CrNb<sub>5</sub> [Cmmm, No. 65]
functional: MACE-MPA-0 (machine-learned potential)
formation energy: 0.04 eV per atom

Rb2K2AgAuP2 [Pm], 2 + 2 superlattice
functional: PET-OMat-S (machine-learned potential)
formation energy: -0.41 eV per atom

BaSrAg4Al2 [C2/m], 2 + 2 superlattice
functional: r2SCAN
formation energy: -0.21 eV per atom

AuLaO<sub>2</sub> [P6<sub>3</sub>/mmc, No. 194]
functional: MACE-MPA-0 (machine-learned potential)
formation energy: -2.35 eV per atom